{"compound": "Sc3In2Al2N7", "space_group": "R-3m", "method": "DFT-PBEsol", "calculated maximum bandgap in the neighbourhood of the Fermi energy [eV]": 0.610, "calculated highest occupied to lowest unoccupied eigenvalue gap [eV]": 0.610}
{"compound": "PdRh₃Ba₂Sb₄", "space_group": "C222, no. 21", "system": "substitutional germanium on the antimony site (site 2 of 3), site fraction 1/12", "method": "DFT-PBEsol", "near-Fermi-level density of states (DOS, window half-width ≈ 0.4 eV) [states/eV per atom]": 0.655}
{"compound": "Sn₂AuAg₃S₄Te₂", "space_group": "P1, no. 1", "method": "DFT-r2SCAN", "remark": "doubtful: it includes the strain energy of another functional's geometry", "heat of formation [eV atom⁻¹]": -0.22}
{"compound": "SnIn₄Ag₃", "space_group": "P3m1, no. 156", "system": "neutral interstitial nitrogen, 32 atoms per supercell", "method": "DFT-HSE06", "remark": "doubtful", "near-Fermi-level density of states (DOS, window half-width ≈ 0.4 eV) [states/eV per atom]": 0.321}
{"compound": "wurtzite BP(10-10) surface", "space_group": "P6₃mc, no. 186", "system": "16.5 Å thick layer", "method": "DFT-PBEsol", "VBM depth below vacuum [eV]": 4.88}
{"compound": "Al₂Cu₄TiSc", "space_group": "P4/mmm, no. 123", "system": "neutral scandium-on-copper antisite, 32-atom cell, chemical potentials of the pure elements", "method": "DFT-PBEsol", "ΔEf [eV]": 1.88}
{"compound": "AgCo₄Hf", "space_group": "F-43m, no. 216", "system": "substitutional lead on the silver site, site fraction 1/4", "method": "DFT-r2SCAN", "near-Fermi-level density of states (DOS, window half-width ≈ 0.4 eV) [states/eV per atom]": 0.834, "electron spin polarization in an energy window around EF [%]": -51.95, "net spin magnetization integrated over the cell [μ_B]": 23.9, "highest spin magnetic moment among all atomic sites [μ_B]": 1.774}
{"compound": "CrV₅(10-10) surface", "space_group": "P6₃/mmc, no. 194", "system": "12.8 Å thick layer", "method": "DFT-HSE06", "near-Fermi-level density of states (DOS, window half-width ≈ 0.2 eV) [states/eV per atom]": 0.487}
{"compound": "Al₆Au₅Ag₃", "space_group": "Amm2, no. 38", "method": "DFT-PBEsol", "heat of formation [eV atom⁻¹]": -0.30}
{"compound": "In₅CaO₈", "space_group": "F-43m, no. 216", "system": "substitutional lead on the indium site (4-fold site), site fraction 1/20", "method": "optB88-vdW", "near-Fermi-level density of states (DOS, window half-width ≈ 0.4 eV) [states/eV per atom]": 0.077}
{"compound": "Cu₄MgCa₂Si₃", "space_group": "P-4m2, no. 115", "system": "substitutional antimony on the silicon site (4-fold site), site fraction 1/12", "method": "DFT-PBEsol", "substitution energy E_sub [eV]": -0.39}
{"compound": "ordered BaAs₁.₅P₁.₅", "space_group": "Cm, no. 8", "method": "DFT-r2SCAN", "transverse sound velocity vt of the polycrystalline aggregate [km s⁻¹]": 2.257, "ΘD (elastic) [K]": 249.9}
{"compound": "W2N3", "space_group": "P63/mmc", "method": "r2SCAN+rVV10", "near-Fermi-level density of states (DOS, window half-width ≈ 0.4 eV) [states/eV per atom]": 0.349}
{"compound": "Tl2ZrSe3", "space_group": "P21/m", "method": "DFT (LDA)", "harmonic mean of the directional hole effective masses [m_0]": 0.325}
{"compound": "Sc2CuGa2", "space_group": "C2/m", "system": "(010) surface, 8.2 Å film", "method": "DFT-HSE06", "remark": "doubtful: it includes the strain energy of another functional's geometry", "surface energy γ [J/m^2]": 1.65}
{"compound": "AlTi₈Sb₂(110) surface", "space_group": "C2/m, no. 12", "system": "11.8 Å thick layer", "method": "DFT-HSE06", "electron work function [eV]": 3.64}